| compound | system | theory | remark | Mo 3d core-level shift (CLS) referenced to the same atom in the defect-free cell [eV] |
|---|---|---|---|---|
| amorphous SiO2 on monolayer MoS2 | Mo atom (bonded to 1 F at 2.19 Å and 5 S at 2.37 to 2.38 Å; bonded to the added F; 3.0 Å into the monolayer MoS2 from the other interface) at an S vacancy with added 2 F (charge +2; 1.2 Å into the monolayer MoS2 from the interface) in a stack | r2SCAN ΔSCF on HSE06+D3(BJ) geometries | atoms' shifts narrowly missed their lab check; one small model of the interface | 1.17 |